Calculated properties

Within HSE06, BaLa2O2 (space group I4/mmm) is found to have an elastic constant C33 of 44.93 GPa, an elastic constant C44 of 2.32 GPa and a Poisson's ratio (Hill average) of 0.325.

trigonal intermetallic Co2AgAl (space group #156) (+2% strain along [1-100], no Poisson relaxation) was studied in rMS-RPBEl, where its density of states within about 0.2 eV of the Fermi level equals 0.588 states/eV per atom, its mean Fermi velocity equals 3.395 10⁵ m/s, its spin polarisation near the Fermi level equals -43.28 % and its largest spin moment on one atom equals 1.954 μB.

Within PET-OMat-S (machine-learned potential), NbCo2Zn (space group Fm-3m) (+2.4% biaxial strain in the (001) plane, other dimensions held) is found to have a lowest optical phonon at the zone centre (negative if imaginary) of 177.3 cm⁻¹.

orthorhombic BeHgS2 (beryllium mercury sulfide) (space group #26) was studied in PET-OMat-S (machine-learned potential), where its volume equals 20 Å³/atom.

Mn2CoB2 (space group Cmmm) was studied in MGGAC, where its density of states within about 0.2 eV of the Fermi level equals 0.364 states/eV per atom, its spin polarisation near the Fermi level equals 40.95 % and its largest spin moment on one atom equals 3.004 μB.

Within r2SCAN, rock-salt ZrC (space group #225) (+2% strain along [111], no Poisson relaxation) (remark: without LO-TO splitting) is found to have a highest zone-center phonon of 397 cm-1. Measurements on unstrained ZrC (Fm-3m) find a zone-centre TO phonon of 13 THz (zone-centre optical mode, TO and LO not distinguished).

Within HSE06, chalcopyrite MgSiAs2 ((001) plane strained biaxially by -3%) is found to have a strain normal to the (001) plane of 4.012 %.

Within SG4, monoclinic intermetallic Ca3LaPd2Zn4 (space group #5) is found to have a density of states within about 0.4 eV of the Fermi level of 0.552 states/eV per atom and an energy of mixing from Ca2PdZn2 and La2PdZn2 in the Immm structure of 5.415 meV/atom.

trigonal Al3P2As (space group #156) (+0.75% [1-100] uniaxial strain) was studied in r2SCAN, where its mean transverse strain equals -0.183 %.

orthorhombic Hf2NiSi2 (hafnium nickel silicide) (space group #71) (fixed Hf2PdSi2 cell) was studied in PBEsol, where its lowest optical phonon at the zone centre (negative if imaginary) equals 112.0 cm⁻¹.

In3GaP3As (space group Cm) (+1.2% biaxial strain in the (001) plane) was studied in PBEsol, where its lowest optical phonon at the zone centre (negative if imaginary) equals 49.24 cm⁻¹.

orthorhombic intermetallic TiTaPtAl3 (space group #38) was studied in r2SCAN, where its volume equals 16 Å³/atom.